Calculated properties

| formula | case | method | remark | result |
|---|---|---|---|---|
| elementary step Al(CH3CH(CH2)CH3)2(Me-amd)* → Al(CH3CH(CH2)CH3)2* + Me-amd* on the mixed Al/Rh termination of RhAl(110) | Me-amd: N,N'-dimethylacetamidinate | harmonic transition-state theory on optB88-vdW//rev-vdW-DF2 | the same calculation in rev-vdW-DF2 missed its lab check on barriers | base-10 logarithm of the forward reaction rate constant in s⁻¹ at 200 °C 11.2; base-10 logarithm of the forward reaction rate constant in s⁻¹ at 300 °C 11.5; base-10 logarithm of the forward reaction rate constant in s⁻¹ at 400 °C 11.8; log₁₀(k_−1/s⁻¹), reverse step, per site with θ = 1 for each reacting adsorbate, T = 300 °C 8.2; log10 of the reactive uptake coefficient per gas-surface collision at T = 300 °C 0.0 |
| the reaction O2* → 2 O* on Ir(111) | - | harmonic transition-state theory on optB88-vdW//rev-vdW-DF2 | the same calculation in rev-vdW-DF2 missed its lab check on barriers | base-10 logarithm of the forward reaction rate constant in s⁻¹ at 200 °C 12.2; base-10 logarithm of the forward reaction rate constant in s⁻¹ at 300 °C 12.4; base-10 logarithm of the forward reaction rate constant in s⁻¹ at 400 °C 12.5; log₁₀(k_−1/s⁻¹), reverse step, per site with θ = 1 for each reacting adsorbate, T = 300 °C -8.1; log10 of the reactive uptake coefficient per gas-surface collision at T = 300 °C 0.0 |
| reaction Mo(C6H6)2* + O* → Mo(cyclo[CCHCHCHCHCH])(C6H6)* + OH* on Mo(321) | - | harmonic transition-state theory on RPBE//rev-vdW-DF2 | - | common logarithm of the rate constant of the forward reaction in s⁻¹ per site, at 200 °C and unit coverages -8.0; common logarithm of the rate constant of the forward reaction in s⁻¹ per site, at 300 °C and unit coverages -4.6; common logarithm of the rate constant of the forward reaction in s⁻¹ per site, at 400 °C and unit coverages -2.1; log₁₀(k_−1/s⁻¹), reverse step, per site with θ = 1 for each reacting adsorbate, T = 300 °C -10.1 |
| dissociation step *CH3CH(CH3)NCCHNC(CH3)CH3 → *CH3CH(CH3)NCCH + *CH3C(CH3)N on the (100) facet of CoSi terminated by both Co and Si | - | harmonic transition-state theory on r2SCAN+rVV10//rev-vdW-DF2 | the same calculation in rev-vdW-DF2 missed its lab check on barriers; the barrier may be too low, as DFT didn't follow the whole path; the slab's lower magnetic state isn't used | base-10 logarithm of the forward reaction rate constant in s⁻¹ at 200 °C -1.5; base-10 logarithm of the forward reaction rate constant in s⁻¹ at 300 °C 1.1; base-10 logarithm of the forward reaction rate constant in s⁻¹ at 400 °C 3.0; log₁₀(k_−1/s⁻¹), reverse step, per site with θ = 1 for each reacting adsorbate, T = 300 °C -2.1; log10 of the reactive uptake coefficient per gas-surface collision at T = 300 °C 0.0 |
| *CCN → *C2 + *N on C54-TiSi2(111) (Si-terminated) | - | harmonic transition-state theory on optB88-vdW//rev-vdW-DF2 | the same calculation in rev-vdW-DF2 missed its lab check on barriers; the surface itself rearranges; a much lower path may exist | base-10 logarithm of the forward reaction rate constant in s⁻¹ at 200 °C 0.4; base-10 logarithm of the forward reaction rate constant in s⁻¹ at 300 °C 2.7; base-10 logarithm of the forward reaction rate constant in s⁻¹ at 400 °C 4.3; log₁₀(k_−1/s⁻¹), reverse step, per site with θ = 1 for each reacting adsorbate, T = 300 °C 0.0 |
| Me-amd* + N2H4* → HMe-amd* + NH2NH* on the Ru(0001) surface | HMe-amd: N,N'-dimethylacetamidine, Me-amd: N,N'-dimethylacetamidinate | harmonic transition-state theory on rev-vdW-DF2 | this method missed its lab check on barriers | common logarithm of the rate constant of the forward reaction in s⁻¹ per site, at 200 °C and unit coverages 7.2; common logarithm of the rate constant of the forward reaction in s⁻¹ per site, at 300 °C and unit coverages 8.0; common logarithm of the rate constant of the forward reaction in s⁻¹ per site, at 400 °C and unit coverages 8.5; log₁₀(k_−1/s⁻¹), reverse step, per site with θ = 1 for each reacting adsorbate, T = 300 °C 6.3 |
| reaction W(Cp)* + H* → W* + CpH* on W(110) | - | harmonic transition-state theory on RPBE//rev-vdW-DF2 | the saddle is only one stage's, and another may be higher; DFT didn't follow the whole path | common logarithm of the rate constant of the forward reaction in s⁻¹ per site, at 200 °C and unit coverages -11.9; common logarithm of the rate constant of the forward reaction in s⁻¹ per site, at 300 °C and unit coverages -7.8; common logarithm of the rate constant of the forward reaction in s⁻¹ per site, at 400 °C and unit coverages -4.9; log₁₀(k_−1/s⁻¹), reverse step, per site with θ = 1 for each reacting adsorbate, T = 300 °C 3.6 |
| elementary step CH3CH(CH3)NCH* + O* → CH3CH(CH3)NC* + OH* on Ni(111) | - | harmonic transition-state theory on RPBE//rev-vdW-DF2 | - | common logarithm of the rate constant of the forward reaction in s⁻¹ per site, at 200 °C and unit coverages 1.5; common logarithm of the rate constant of the forward reaction in s⁻¹ per site, at 300 °C and unit coverages 3.7; common logarithm of the rate constant of the forward reaction in s⁻¹ per site, at 400 °C and unit coverages 5.2; log₁₀(k_−1/s⁻¹), reverse step, per site with θ = 1 for each reacting adsorbate, T = 300 °C 0.0 |